MACE-MPA-0 (machine-learned potential) gives LaYIr2AlGa2 (space group Cm) (1 + 1 superlattice) an energy of formation of -0.76 eV/atom.

mBEEF gives Ti3Te2Se (space group R32, #155) (remark: doubtful: it includes the strain energy of another functional's geometry) an energy of formation of -0.78 eV/atom.

DFT (LDA) predicts that Nb2Se3 (space group P21/m, #11) (remark: doubtful: it includes the strain energy of another functional's geometry) has an energy of formation of -0.91 eV/atom.

DFT-PBEsol gives Y4AlGaSn4 (space group Pmmn, #59) ((2+2) SL) an energy of formation of -0.66 eV/atom.